r²SCAN predicts that Sn4Zn3IrSr2 [P-4m2, no. 115] has an unscreened free-electron (Drude) plasma energy of 4.95 eV, a minimum unscreened plasma energy over polarizations of 3.15 eV, a lowest volume plasmon energy Ep of 12.55 eV, a quasi-static Q_LSPR (−ε1/ε2) at 633 nm of 0.05, a solar absorptance at zero transmittance of 38 % and a visible light transmittance of a 10 nm film of 27 %.

r²SCAN gives Pd7MgTe2 [I4/mmm, no. 139] an unscreened free-electron (Drude) plasma energy of 3.52 eV, a minimum unscreened plasma energy over polarizations of 3.44 eV, a quasi-static Q_LSPR (−ε1/ε2) at 633 nm of 0.38, a solar absorptance at zero transmittance of 38 %, a visible light transmittance of a 10 nm film of 23 % and a spectral width of the hyperbolic regime of 0.00 eV.

r²SCAN gives ordered Mg0.5Zn0.5AgGa [P21/m, no. 11] an unscreened free-electron (Drude) plasma energy of 4.60 eV, a minimum unscreened plasma energy over polarizations of 4.17 eV, a lowest volume plasmon energy Ep of 11.31 eV, a quasi-static Q_LSPR (−ε1/ε2) at 633 nm of 0.48, a solar absorptance at zero transmittance of 30 % and a visible light transmittance of a 10 nm film of 14 %.

r²SCAN gives Pd4Ni2As3 [Amm2, no. 38] an unscreened free-electron (Drude) plasma energy of 3.97 eV, a minimum unscreened plasma energy over polarizations of 3.77 eV, a lowest volume plasmon energy Ep of 16.79 eV, a quasi-static Q_LSPR (−ε1/ε2) at 633 nm of 0.13, a solar absorptance at zero transmittance of 43 % and a visible light transmittance of a 10 nm film of 27 %.

r²SCAN gives Th4P3N2 [C2/m, no. 12] an unscreened free-electron (Drude) plasma energy of 2.21 eV, a minimum unscreened plasma energy over polarizations of 1.32 eV, a lowest volume plasmon energy Ep of 15.81 eV, a solar absorptance at zero transmittance of 67 %, a visible light transmittance of a 10 nm film of 47 % and a spectral width of the hyperbolic regime of 0.43 eV.

r²SCAN predicts that LaIrPdGe2 [P4/nmm] has an unscreened free-electron (Drude) plasma energy of 4.33 eV, a minimum unscreened plasma energy over polarizations of 2.65 eV, a lowest volume plasmon energy Ep of 15.38 eV, a quasi-static Q_LSPR (−ε1/ε2) at 633 nm of 0.50, a solar absorptance at zero transmittance of 41 % and a visible light transmittance of a 10 nm film of 45 %.

r²SCAN gives Sc3Pd4Zn [R-3m] an unscreened free-electron (Drude) plasma energy of 5.44 eV, a minimum unscreened plasma energy over polarizations of 5.35 eV, a lowest volume plasmon energy Ep of 11.30 eV, a quasi-static Q_LSPR (−ε1/ε2) at 633 nm of 0.69, a solar absorptance at zero transmittance of 36 % and a visible light transmittance of a 10 nm film of 52 %.

r²SCAN gives CmIr2 [Fd-3m] an unscreened free-electron (Drude) plasma energy of 2.83 eV, a lowest volume plasmon energy Ep of 14.93 eV, a quasi-static Q_LSPR (−ε1/ε2) at 633 nm of 0.26, a solar absorptance at zero transmittance of 34 %, a visible light transmittance of a 10 nm film of 14 % and a mean imaginary dielectric constant ε₂ due to interband transitions at wavelengths of 800 to 2500 nm of 62.

r²SCAN predicts that Ga8Pd3Ca3 [Immm, no. 71] has an unscreened free-electron (Drude) plasma energy of 3.80 eV, a minimum unscreened plasma energy over polarizations of 3.04 eV, a lowest volume plasmon energy Ep of 13.47 eV, a quasi-static Q_LSPR (−ε1/ε2) at 633 nm of 0.13, a solar absorptance at zero transmittance of 40 % and a visible light transmittance of a 10 nm film of 20 %.

r²SCAN predicts that SnPd2Y5 [I4/mcm, no. 140] has an unscreened free-electron (Drude) plasma energy of 1.95 eV, a minimum unscreened plasma energy over polarizations of 1.89 eV, a lowest volume plasmon energy Ep of 12.81 eV, a quasi-static Q_LSPR (−ε1/ε2) at 633 nm of 0.21, a solar absorptance at zero transmittance of 45 % and a visible light transmittance of a 10 nm film of 36 %.

r²SCAN gives Ga2Ru3Hf2 [C2/m, no. 12] an unscreened free-electron (Drude) plasma energy of 3.32 eV, a minimum unscreened plasma energy over polarizations of 2.95 eV, a lowest volume plasmon energy Ep of 14.50 eV, a solar absorptance at zero transmittance of 50 %, a visible light transmittance of a 10 nm film of 21 % and a spectral width of the hyperbolic regime of 0.00 eV.

r²SCAN+rVV10 gives AuSnSe4 [C2/m] an unscreened free-electron (Drude) plasma energy of 5.12 eV, a minimum unscreened plasma energy over polarizations of 1.70 eV, a lowest volume plasmon energy Ep of 17.94 eV, a quasi-static Q_LSPR (−ε1/ε2) at 633 nm of 0.14, a solar absorptance at zero transmittance of 42 % and a visible light transmittance of a 10 nm film of 32 %.

r²SCAN gives GaZrSc2 [P4/mmm, no. 123] an unscreened free-electron (Drude) plasma energy of 3.81 eV, a minimum unscreened plasma energy over polarizations of 2.64 eV, a lowest volume plasmon energy Ep of 14.54 eV, a quasi-static Q_LSPR (−ε1/ε2) at 633 nm of 0.07, a solar absorptance at zero transmittance of 43 % and a visible light transmittance of a 10 nm film of 26 %.

r²SCAN gives Nb2CP [P63/mmc] an unscreened free-electron (Drude) plasma energy of 5.13 eV, a minimum unscreened plasma energy over polarizations of 4.99 eV, a lowest volume plasmon energy Ep of 22.07 eV, a quasi-static Q_LSPR (−ε1/ε2) at 633 nm of 0.00, a solar absorptance at zero transmittance of 42 % and a visible light transmittance of a 10 nm film of 25 %.

r²SCAN gives Zn2Au4Ag3 [C2/m, no. 12] an unscreened free-electron (Drude) plasma energy of 7.75 eV, a minimum unscreened plasma energy over polarizations of 7.09 eV, a quasi-static Q_LSPR (−ε1/ε2) at 633 nm of 3.7, a solar absorptance at zero transmittance of 16 %, a visible light transmittance of a 10 nm film of 47 % and a spectral width of the hyperbolic regime of 0.00 eV.

r²SCAN gives BiSc4AsSe2 [P2/m, no. 10] an unscreened free-electron (Drude) plasma energy of 3.68 eV, a minimum unscreened plasma energy over polarizations of 3.04 eV, a lowest volume plasmon energy Ep of 17.34 eV, a solar absorptance at zero transmittance of 59 %, a visible light transmittance of a 10 nm film of 43 % and a spectral width of the hyperbolic regime of 0.02 eV.

r²SCAN predicts that Zn3Rh2Ba2 [C2/m, no. 12] has an unscreened free-electron (Drude) plasma energy of 3.30 eV, a minimum unscreened plasma energy over polarizations of 2.53 eV, a lowest volume plasmon energy Ep of 9.74 eV, a quasi-static Q_LSPR (−ε1/ε2) at 633 nm of 0.13, a solar absorptance at zero transmittance of 42 % and a visible light transmittance of a 10 nm film of 31 %.

r²SCAN gives Zn3Ir [I4/mmm, no. 139] an unscreened free-electron (Drude) plasma energy of 5.43 eV, a lowest volume plasmon energy Ep of 15.94 eV, a solar absorptance at zero transmittance of 46 %, a visible light transmittance of a 10 nm film of 34 %, a spectral width of the hyperbolic regime of 0.00 eV and a mean imaginary dielectric constant ε₂ due to interband transitions at wavelengths of 800 to 2500 nm of 21.

r²SCAN predicts that Sn4Pt2Ca3 [C2/m, no. 12] has an unscreened free-electron (Drude) plasma energy of 3.13 eV, a minimum unscreened plasma energy over polarizations of 2.80 eV, a lowest volume plasmon energy Ep of 12.23 eV, a solar absorptance at zero transmittance of 47 %, a visible light transmittance of a 10 nm film of 32 % and a spectral width of the hyperbolic regime of 0.00 eV.

r²SCAN predicts that SnMo6Se8 [R-3] has an unscreened free-electron (Drude) plasma energy of 1.27 eV, a minimum unscreened plasma energy over polarizations of 1.14 eV, a lowest volume plasmon energy Ep of 22.30 eV, a solar absorptance at zero transmittance of 58 %, a visible light transmittance of a 10 nm film of 31 % and a spectral width of the hyperbolic regime of 0.00 eV.

r²SCAN predicts that IrRh5S8 [F-43m, no. 216] has an unscreened free-electron (Drude) plasma energy of 3.00 eV, a lowest volume plasmon energy Ep of 5.87 eV, a solar absorptance at zero transmittance of 48 %, a visible light transmittance of a 10 nm film of 26 % and a mean imaginary dielectric constant ε₂ due to interband transitions at wavelengths of 800 to 2500 nm of 14.

r²SCAN gives In3AgPt2Y3 [P-62m, no. 189] an unscreened free-electron (Drude) plasma energy of 3.86 eV, a minimum unscreened plasma energy over polarizations of 2.88 eV, a lowest volume plasmon energy Ep of 11.82 eV, a solar absorptance at zero transmittance of 44 %, a visible light transmittance of a 10 nm film of 24 % and a spectral width of the hyperbolic regime of 0.00 eV.

r²SCAN gives MgCu4Ag [F-43m] an unscreened free-electron (Drude) plasma energy of 6.25 eV, a lowest volume plasmon energy Ep of 9.15 eV, a quasi-static Q_LSPR (−ε1/ε2) at 633 nm of 1.9, a solar absorptance at zero transmittance of 20 %, a visible light transmittance of a 10 nm film of 39 % and a mean imaginary dielectric constant ε₂ due to interband transitions at wavelengths of 800 to 2500 nm of 50.

r²SCAN gives Sn2CuPr [Cmcm, no. 63] an unscreened free-electron (Drude) plasma energy of 3.09 eV, a minimum unscreened plasma energy over polarizations of 2.17 eV, a lowest volume plasmon energy Ep of 13.20 eV, a quasi-static Q_LSPR (−ε1/ε2) at 633 nm of 0.15, a solar absorptance at zero transmittance of 40 % and a visible light transmittance of a 10 nm film of 22 %.

r²SCAN predicts that Nb3SnO6 [P63/mcm, no. 193] has an unscreened free-electron (Drude) plasma energy of 2.07 eV, a minimum unscreened plasma energy over polarizations of 0.19 eV, a lowest volume plasmon energy Ep of 0.86 eV, a transparency window width above the plasmon energy of 1.06 eV, a solar absorptance at zero transmittance of 74 % and a visible light transmittance of a 10 nm film of 66 %.

r²SCAN gives Al3Cu2Pd2 [R-3m, no. 166] an unscreened free-electron (Drude) plasma energy of 7.75 eV, a minimum unscreened plasma energy over polarizations of 6.75 eV, a lowest volume plasmon energy Ep of 2.20 eV, a transparency window width above the plasmon energy of 0.00 eV, a quasi-static Q_LSPR (−ε1/ε2) at 633 nm of 1.7 and a solar absorptance at zero transmittance of 29 %.

r²SCAN gives ZnPt5As [P4/mmm, no. 123] an unscreened free-electron (Drude) plasma energy of 4.31 eV, a lowest volume plasmon energy Ep of 21.39 eV, a quasi-static Q_LSPR (−ε1/ε2) at 633 nm of 0.24, a solar absorptance at zero transmittance of 35 %, a visible light transmittance of a 10 nm film of 13 % and a spectral width of the hyperbolic regime of 0.00 eV.

r²SCAN predicts that Zr4GeC2 [Cmcm] has an unscreened free-electron (Drude) plasma energy of 3.22 eV, a minimum unscreened plasma energy over polarizations of 2.70 eV, a lowest volume plasmon energy Ep of 18.53 eV, a solar absorptance at zero transmittance of 51 %, a visible light transmittance of a 10 nm film of 29 % and a spectral width of the hyperbolic regime of 0.00 eV.

r²SCAN predicts that Ni5B16 [Pmma, no. 51] has an unscreened free-electron (Drude) plasma energy of 2.81 eV, a minimum unscreened plasma energy over polarizations of 1.98 eV, a lowest volume plasmon energy Ep of 23.95 eV, a solar absorptance at zero transmittance of 48 %, a visible light transmittance of a 10 nm film of 31 % and a spectral width of the hyperbolic regime of 0.00 eV.

r²SCAN+rVV10 gives LaY4Bi5 [Immm] an unscreened free-electron (Drude) plasma energy of 1.94 eV, a lowest volume plasmon energy Ep of 12.83 eV, a solar absorptance at zero transmittance of 59 %, a visible light transmittance of a 10 nm film of 32 %, a spectral width of the hyperbolic regime of 0.00 eV and a mean imaginary dielectric constant ε₂ due to interband transitions at wavelengths of 800 to 2500 nm of 9.3.

r²SCAN gives Ca3Cu4Si4 [Immm] an unscreened free-electron (Drude) plasma energy of 4.50 eV, a minimum unscreened plasma energy over polarizations of 3.85 eV, a lowest volume plasmon energy Ep of 14.50 eV, a quasi-static Q_LSPR (−ε1/ε2) at 633 nm of 0.42, a solar absorptance at zero transmittance of 42 % and a visible light transmittance of a 10 nm film of 47 %.

r²SCAN+rVV10 gives SnLa2P [Cmcm, no. 63] an unscreened free-electron (Drude) plasma energy of 2.24 eV, a minimum unscreened plasma energy over polarizations of 1.66 eV, a lowest volume plasmon energy Ep of 12.87 eV, a solar absorptance at zero transmittance of 60 %, a visible light transmittance of a 10 nm film of 36 % and a spectral width of the hyperbolic regime of 0.00 eV.